Calculated properties

Calculations on a (100)-oriented surface of YFe₄Si₂ (P4₂/mnm) (7.0 Å thin film) with GGA-PBEsol yield a total magnetic moment per atom of 0.6 μB per atom.
With GGA-PBEsol, we obtain for LaCr₂P₂ (I4/mmm) a total magnetic moment per atom of 0.3 μB per atom.
With HSE06 hybrid DFT, we obtain for PrLiIn₅ (P4/mmm) a total magnetic moment per atom of 0.3 μB per atom.
Calculations on CrCo₃ (I4/mmm) with r2SCAN meta-GGA yield a total magnetic moment per atom of 1.2 μB per atom.
With GGA-PBEsol, we obtain for Ba₃Ru₂O₈ (R3̄m) a total magnetic moment per atom of 0.2 μB per atom.
With GAM, we obtain for a (0001)-oriented film of V₃Ru₂Fe₂ (~12 Å thick, indexed on the ordered crystal's axes) (remark: doubtful) a total magnetic moment per atom of 0.4 μB per atom.
Calculations on YCo₂Zn (R3m) with HISS yield a total magnetic moment per atom of 0.8 μB per atom.
Calculations on the (010) surface of Fe5NiAl6 (Cmmm) (6.0 Å film) with MS-PBEl yield a total magnetic moment per atom of 0.8 μB per atom.